When CsSbSe₃ (space group #4) is calculated with r²SCAN+rVV10, the crystal density is 4.64 g/cm³, the signed distance to the hull of all other phases (positive above) is 36 meV/atom and the atomisation energy per atom is 2.99 eV/atom.
When BiSc₃Ge₆Te₁₂ (space group #2) is calculated with r²SCAN, the crystal density is 5.80 g/cm³, the signed distance to the hull of all other phases (positive above) is 63 meV/atom and the atomisation energy per atom is 3.45 eV/atom.
We ran r²SCAN on CsRh₄GeSiAs (space group #129) and found that its V/N is 20.6 Å³/atom.
When BaSr₃Ti₄O₁₂ (space group #229) is calculated with r²SCAN+rVV10, the V/N is 12.1 Å³/atom.
We ran r²SCAN on Ti₁₀O₁₉(110) surface (space group #12) and found that its surface energy σ is 0.74 J/m^2.
When the (101) surface of KLiO (space group C2/m) is calculated with HSE06, as a correction to r²SCAN (remark: a learned potential puts a cut that couldn't be used 0.13 J/m² lower), the EA (HSE06) is -0.20 eV and the ionization energy of the lowest-energy surface (HSE06) is 3.44 eV.
When the (201) surface of Cd2InO2(BO3) (space group Pbam) is calculated with r²SCAN, the surface energy σ is 0.86 J/m^2.
When SmScAl (space group #139) is calculated with r²SCAN, the shear modulus μ is 28 GPa and the Young's modulus is 70 GPa.